{"compound": "Ru15Rh", "space_group": "#38", "system": "neutral Ru vacancy defect (v_Ru) (site 1 of 11), 48-atom host supercell, Ru-rich regime", "method": "DFT (PBEsol)", "defect formation enthalpy ΔH_f [eV]": 2.80}
{"compound": "Ti5Si3N", "space_group": "P63/mcm", "system": "neutral N-on-Si antisite, 36-atom cell, from the pure elements", "method": "r2SCAN+D3(BJ)-ATM", "defect formation enthalpy ΔH_f [eV]": 1.10}